| Compound | Symmetry | Case | Functional | Remark | Result | expt. |
|---|---|---|---|---|---|---|
| HfLiRhSn | F-43m, cubic | - | r2SCAN+rVV10 | - | modulus of rigidity (G) 77 GPa; E-modulus 197 GPa | - |
| C3CdN6Zn2 | F222, orthorhombic | - | r2SCAN+rVV10 | - | net magnetic moment μ 0.0 μB/atom | - |
| Sc2SiBSe | P-6m2 | - | DFT (r2SCAN) | - | V/N 16 Å³ per atom | - |
| CuAu-I ordered In0.5Ga0.5As | P-4m2, tetragonal | - | r2SCAN+rVV10 | - | density ρ 5.51 g/cm³; energy above the convex hull of competing phases 23 meV/atom; E_coh 3.33 eV per atom | - |
| CaDy16HfS20Se7 | Cm, monoclinic | - | DFT (r2SCAN) | 4f moments left out | net magnetic moment μ 0.0 μB/atom | - |
| AlN5P2Zn | Cm, monoclinic | temperature: 300, grain: 20 | DFT (r2SCAN) | - | lattice thermal conductivity along the most conductive direction at 300 K (BTE, r2SCAN) 48.42 W/(m K); κL (avg., isotopically pure, 300 K, r2SCAN-BTE) 26.85 W/(m K); 4ph scattering rate Γ_4ph normalised by the total rate for heat-carrying modes at 300 K (BTE with r2SCAN force constants) 8.9 %; phonon mean free path at 50% cumulative lattice thermal conductivity at 300 K (BTE, r2SCAN) 47.6 nm; a-axis lattice thermal conductivity at 300 K (r2SCAN, phonon BTE) 15.39 W/(m K); b-axis κl at T = 300 K obtained by solving the BTE with the r²SCAN functional 48.42 W/(m K) | - |
| barium monoxide (BaO) | P6_3/mmc, hexagonal | - | DFT (r2SCAN) | - | formation energy from the elements -2.7 eV per atom | BaO (Fm-3m): formation enthalpy = -558 kJ/mol (298 K) |
| Au5Cu9 | R-3m, rhombohedral | (10-11) surface plane | DFT (r2SCAN) | - | surface energy σ 1.1 J/m2 | - |
| BaLu2PdO5 | Pnma | - | hybrid DFT (HSE06) | - | calculated energy gap 3.4 eV | - |
| H4N3Sr2Y3 | I4/mmm, tetragonal | - | DFT (r2SCAN) | or more | electron effective mass in the heaviest direction 50 mₑ; largest principal effective mass of holes 50 mₑ | - |
| C5Mo2Sc2Zr | R3m, rhombohedral | - | isotropic Eliashberg theory in PBEsol | - | Tc (isotropic Migdal–Eliashberg) 17.6 K | - |
| C3SnTi4 | P6_3/mmc, hexagonal | (0001) surface plane | DFT-PBEsol | - | surface energy σ 2.0 J/m2 | - |
| BiIrS | P2_13, cubic | - | DFT (r2SCAN) | - | formation energy from the elements -0.3 eV per atom | - |
| GeO5Sc2 | C2/c, monoclinic | - | r2SCAN, Reuss's bound at 300 K | - | BR (300 K, r2SCAN) 148.6 GPa | - |
| As3Gd5O5Zn2 | P3m1, trigonal | gap: HSE06, wavelength: 248, period: 100, width: 30, height: 150 | Meep, on r2SCAN with the gap of HSE06 | - | wire-grid polarizer extinction ratio at 248 nm 46.5 dB; transmittance of the wire-grid polariser at a wavelength of 248 nm 42 % | - |
| Ca2FeO6Ta | R3, rhombohedral | - | r2SCAN+U+rVV10, for one domain at 0 K | - | magnitude of the longitudinal piezoelectric coefficient d33 along c 31.2 pC/N | - |